DFT results

crystal  space group  system  method  remark  result
BaPdSn(010)  P2_1/c, monoclinic  BaSn termination above Pd  r²SCAN  -  electron work function 3.00 eV
GaPSeS3  P1, triclinic  Se_i defect  r²SCAN with HSE06 band edges  further charges may be stable  (+2/0) defect level above the top of the valence band 0.60 eV; (+2/0) defect level below the bottom of the conduction band 2.54 eV; (0/-2) defect level above the top of the valence band 2.94 eV; (0/-2) defect level below the bottom of the conduction band 0.19 eV
Pb3GeO5  P2_1, monoclinic  N_O defect, Wyckoff site 2a, (x, y, z) = (0.33, 0.09, 0.31), atomic chemical potentials minimizing the defect formation energy  r²SCAN with HSE06 band edges  -  formation energy in the +3 charge state with the Fermi level at the valence band maximum 1.84 eV; formation energy in the +2 charge state with the Fermi level at the valence band maximum 2.54 eV; formation energy in the 0 charge state with the Fermi level at the valence band maximum 3.05 eV; formation energy in the -1 charge state with the Fermi level at the valence band maximum 4.04 eV
HfRh4Zn3(001)  P4/mmm, tetragonal  2 Rh termination above HfZn  r²SCAN  -  electron work function 4.18 eV
monoclinic HfO2  P21/c  Si on Hf's site next to interstitial N  HSE  the host may rearrange around Si_Hf–N_i(-3); N_i(-3) can rearrange into a lower defect; the host may rearrange around N_i(-3); N_i can rearrange into a lower defect  binding energy (energy released on pairing) for Si_Hf^× + N_i′′′ -> (Si_Hf–N_i)′′′ 1.67 eV
GdSbBr6  C2, monoclinic  -  HSE  -  calculated monolayer energy gap 4.10 eV
AgPO3  P2_1/c, monoclinic  Sr_Ag defect  r²SCAN with HSE06 band edges  -  (+1/-1) defect level above the top of the valence band 2.95 eV; (+1/-1) defect level below the bottom of the conduction band 0.88 eV
Ga0.933P0.067N  P6_3mc, hexagonal  random alloy  r²SCAN  The cell didn't keep the structure that is given, since its atoms moved up to 0.9 Å from their sites, so its values are those of a distorted form; The semilocal gap was 1.04 eV narrower at other k-points than at the end members' valleys, so the gap is too wide by about that  formation energy -0.55 eV per atom